Simulation summary

(001) tetragonal In1 Mg4 Sn5 surface (space group P4/mmm), outermost layer half a layer of In, subsurface Sn
functional: DFT (r2SCAN)
electron work function: 4.0 eV

(10-10) hexagonal In3 Rh2 Ti3 surface (space group P-62m), outermost layer TiIn, subsurface In
functional: DFT (r2SCAN)
electron work function: 4.1 eV

(001) tetragonal Ca5 Mg4 Rh4 surface (space group I4/m), outermost layer Ca5 Mg4 Rh4, subsurface Ca5 Mg4 Rh4
functional: DFT (r2SCAN)
electron work function: 3.1 eV

(101) orthorhombic Pt2 Si1 Y1 surface (space group Pnma), outermost layer Y, subsurface Y and Pt2Si
functional: DFT (r2SCAN)
electron work function: 3.0 eV

(11-2) triclinic Co13 Ir2 surface (space group P-1), outermost layer Co13 Ir2, subsurface Co13 Ir2
functional: DFT (r2SCAN)
electron work function: 5.1 eV

(11-1) monoclinic Cr4 La3 O12 Sr1 surface (space group Cm), outermost layer La2O4, subsurface 2 Cr
functional: DFT (r2SCAN)
electron work function: 2.5 eV

(001) orthorhombic Al4 Ba2 Cu1 Ir1 surface (space group Amm2), outermost layer half a layer of Ba, subsurface Ba, 2 Al and Ir
functional: DFT (r2SCAN)
electron work function: 2.2 eV

(110) tetragonal Ni2 Sn1 Tb2 surface (space group P4/mbm), outermost layer Ni, subsurface Tb2Ni2
functional: DFT (r2SCAN)
electron work function: 3.9 eV